Simulation summary

compound  space group  case  method  remark  result
Mg$_8$PdAu$_2$(001)  Immm, #71  12.5-Å-thick slab  r2SCAN+SOC  doubtful: it includes the strain energy of another functional's geometry  surface energy γ 1.0 J/m2
FrNaS  Cmcm, #63  -  PBEsol  -  V/N 35 Å³ per atom
HfSSe  P2$_1$/m, #11  -  rev-vdW-DF2  -  median photon energy of the optical transitions 3.038 eV
NaAlSe2  I-42d  neutral Al-on-Na antisite, 32-atom cell, from the pure elements  HSE06  -  defect formation energy 3.1 eV